{"compound": "InGaZnO₄ in a low-density amorphous state at 4.75 g/cm³", "system": "O atom (bonded to 1 In and 2 Ga at 1.82 to 2.10 Å) (the higher in coupling of 2 such), quenched structure 4, no defects", "method": "LAK on r2SCAN geometries", "remark": "such values missed their lab check; a learned potential made the glass", "NQCC C_Q for ¹⁷O [MHz]": 5.17}
{"compound": "amorphous In-Ga oxide (In:Ga = 1:1)", "system": "O atom (bonded to 3 In and 1 Ga; 2.97 Å from the defect) at an O vacancy (charge 0; the missing O was bonded to 1 In and 2 Ga; nearest metals Ga at 1.4 Å, Ga at 1.6 Å, In at 2.6 Å, In at 3.8 Å and In at 3.9 Å)", "method": "HSE06 on r2SCAN geometries", "remark": "such values missed their lab check; a learned potential made the glass", "NQCC C_Q for ¹⁷O [MHz]": 2.49}
{"compound": "amorphous In2O3", "system": "O atom (bonded to 3 In; 3.82 Å from the defect) at an O vacancy (charge 0; the missing O was bonded to 3 In; nearest metals In at 1.7 Å, In at 2.1 Å, In at 2.3 Å, In at 3.3 Å and In at 4.0 Å)", "method": "HSE06 on r2SCAN geometries", "remark": "such values missed their lab check; a learned potential made the glass; the structure isn't a minimum in HSE06; it may ionize in a larger cell", "NQCC C_Q for ¹⁷O [MHz]": 3.89}
{"compound": "amorphous In-Zn oxide (In:Zn = 2:1)", "system": "O atom (bonded to 4 In; 3.16 Å from the defect) at an O vacancy (charge +2; the missing O was bonded to 4 In; nearest metals In at 2.0 Å, In at 2.1 Å, In at 2.3 Å, In at 2.6 Å and In at 3.4 Å)", "method": "r²SCAN", "remark": "such values missed their lab check; a learned potential made the glass", "NQCC C_Q for ¹⁷O [MHz]": -2.16, "asymmetry parameter of the nuclear quadrupole interaction": 0.54}
{"compound": "amorphous In-Ga-Zn oxide (In:Ga:Zn = 3:1:2)", "system": "O atom (bonded to 1 In, 1 Ga and 2 Zn; 3.79 Å from the defect) at an O vacancy holding one H (charge -1; as H on metal; the missing O was bonded to 2 In, 1 Ga and 1 Zn; nearest metals Zn at 1.9 Å, Ga at 2.0 Å, In at 2.1 Å, In at 2.4 Å and Ga at 3.4 Å)", "method": "r²SCAN", "remark": "such values missed their lab check; a learned potential made the glass; it may ionize in a larger cell; metals trap two of the electrons, and in HSE06 such forms are almost never as stable as charge +1", "NQCC C_Q for ¹⁷O [MHz]": 2.38, "asymmetry parameter of the nuclear quadrupole interaction": 0.34}
{"compound": "amorphous In-Ga-Zn-O (In:Ga:Zn = 1:2:1)", "system": "O atom (bonded to 1 Ga and 2 Zn; 3.22 Å from the defect) at an O vacancy (charge +2; the missing O was bonded to 1 In and 2 Ga; nearest metals Ga at 2.1 Å, In at 2.4 Å, Ga at 2.5 Å, Ga at 3.2 Å and Ga at 3.4 Å)", "method": "r²SCAN", "remark": "such values missed their lab check; a learned potential made the glass", "NQCC C_Q for ¹⁷O [MHz]": 3.85, "asymmetry parameter of the nuclear quadrupole interaction": 0.83}
{"compound": "amorphous In-Ga-Zn-O (In:Ga:Zn = 2:2:1)", "system": "O atom (bonded to 1 In and 2 Ga; 2.62 Å from the defect) at interstitial H (charge +1; as a hydroxyl; nearest metals Ga at 2.3 Å, Ga at 2.5 Å, Ga at 2.5 Å, In at 2.6 Å and Zn at 3.0 Å)", "method": "r²SCAN", "remark": "such values missed their lab check; a learned potential made the glass; the sign means little, as η is near 1", "NQCC C_Q for ¹⁷O [MHz]": -4.64, "asymmetry parameter of the nuclear quadrupole interaction": 0.93}
{"compound": "amorphous In-Ga-Zn-O (In:Ga:Zn = 1:3:2)", "system": "O atom (bonded to 1 In, 1 Ga and 1 Zn; 3.58 Å from the defect) at an O vacancy holding two H (charge +2; as one H on metal and a hydroxyl; the missing O was bonded to 2 In and 1 Ga; nearest metals Ga at 1.9 Å, In at 2.1 Å, In at 2.2 Å, Ga at 3.2 Å and Ga at 3.2 Å)", "method": "r²SCAN", "remark": "such values missed their lab check; a learned potential made the glass", "NQCC C_Q for ¹⁷O [MHz]": -5.43, "asymmetry parameter of the nuclear quadrupole interaction": 0.77}
{"compound": "amorphous indium zinc oxide with an atomic In:Zn ratio of 1:5", "system": "O atom (bonded to 1 In and 3 Zn; 3.46 Å from the defect) at an O vacancy (charge +2; the missing O was bonded to 3 In and 2 Zn; nearest metals In at 2.5 Å, In at 2.5 Å, Zn at 2.5 Å, In at 2.6 Å and Zn at 2.7 Å)", "method": "HSE06 on r2SCAN geometries", "remark": "such values missed their lab check; a learned potential made the glass", "NQCC C_Q for ¹⁷O [MHz]": -1.81}
{"compound": "am-Ga₂O₃", "system": "O atom (bonded to 3 Ga; 2.97 Å from the defect) at interstitial H (charge -1; as a hydroxyl; nearest metals Ga at 2.4 Å, Ga at 2.4 Å, Ga at 2.8 Å, Ga at 3.0 Å and Ga at 3.3 Å)", "method": "HSE06 on r2SCAN geometries", "remark": "such values missed their lab check; a learned potential made the glass; metals trap two of the electrons, and in HSE06 such forms are almost never as stable as charge +1; includes a lasting rearrangement of the glass", "NQCC C_Q for ¹⁷O [MHz]": 5.54}
{"compound": "amorphous In-Ga-Zn-O (In:Ga:Zn = 1:3:6)", "system": "O atom (bonded to 2 Ga and 1 Zn; 2.73 Å from the defect) at an O vacancy (charge 0; the missing O was bonded to 2 Ga and 1 Zn; nearest metals Ga at 1.3 Å, Ga at 1.3 Å, Zn at 3.0 Å, Zn at 3.0 Å and Zn at 3.5 Å)", "method": "LAK on r2SCAN geometries", "remark": "such values missed their lab check; a learned potential made the glass; includes a lasting rearrangement of the glass", "NQCC C_Q for ¹⁷O [MHz]": 5.22}
{"compound": "amorphous gallium zinc oxide with an atomic Ga:Zn ratio of 1:2", "system": "O atom (bonded to 1 Ga and 3 Zn; 3.46 Å from the defect) at interstitial H (charge -1; as H on metal; nearest metals Ga at 1.6 Å, Zn at 1.8 Å, Zn at 2.8 Å, Ga at 2.9 Å and Ga at 2.9 Å)", "method": "LAK on r2SCAN geometries", "remark": "such values missed their lab check; a learned potential made the glass; usually not the lowest form at this charge", "NQCC C_Q for ¹⁷O [MHz]": -2.75}